Calculated properties

| formula | symmetry | system | theory | remark | K0 [GPa] | experiment |
|---|---|---|---|---|---|---|
| Y2Sc2InN5 | R3m | - | PET-OMat-S (machine-learned potential) | - | 167 | - |
| CoCuSi2 | Pmc21 | - | PBEsol | - | 168 | - |
| Nb6CN2 | P312 | - | PET-MAD-S 1.6 (machine-learned potential) | - | 217 | - |
| Al3Ni | Pm-3m | - | EAM (force field) | - | 98 | - |
| Ti4ZnPbC2 | P-6m2 | - | MACE-MPA-0 (machine-learned potential) | - | 142 | - |
| Zn2STe | P3m1 | - | PBEsol | - | 61 | - |
| Ti2V2CN | I-4m2 | - | PET-OMat-S (machine-learned potential) | - | 155 | - |
| Ga2PAs | P3m1 | on the lattice of Al2PAs | GFN1-xTB (tight binding) | - | 92 | - |
| PtIrGe | F-43m | - | PET-OMat-S (machine-learned potential) | - | 200 | - |
| VIr2NbO8 | Imm2 | - | MACE-MPA-0 (machine-learned potential) | doubtful: it relaxed to a cell whose proportions differ from the given one's by over 8% | 225 | - |
| InP | P63mc | fixed InAs cell | PET-OMat-S+D3(BJ) (machine-learned potential) | - | 34 | unstrained InP (zincblende, F-43m): bulk modulus = 71.1 GPa (300 K, derived from measured elastic constants, ultrasonic wave velocity) |
| SnSi3C2Ge2 | Cmm2 | - | PET-MAD-S 1.6 (machine-learned potential) | doubtful: it relaxed to a cell whose proportions differ from the given one's by over 8% | 113 | - |
| YGa3 | Pm-3m | on the lattice of YAl3 | PET-OMat-S (machine-learned potential) | - | 65 | - |
| rutile-type MnF2 | - | - | SevenNet-l3i5 (machine-learned potential) | - | 78 | bulk modulus = 89.44 GPa (rutile, 293 K, adiabatic, Hill average of single-crystal constants, pulse ultrasonic) |
| fcc Ni | - | - | PBE | - | 197 | bulk modulus = 186 GPa (fcc) |
| AlB4N5 | R3m | - | SevenNet-0 (machine-learned potential) | - | 352 | - |